Simulation summary

formula; space group; functional; remark; result
trigonal Cu4Co3Ta3; P3m1; EAM (force field); -; "elastic stiffness c44 42.55 GPa; isotropic Poisson ratio (VRH) 0.409"
monoclinic CuAsSe4; C2/m; LDA; doubtful: it includes the strain energy of another functional's geometry; ΔHf -0.03 eV per atom